Formula  Symmetry  Method  Volume [Å³ per atom]
cubic Dy6Mn23  #225  r²SCAN  17.7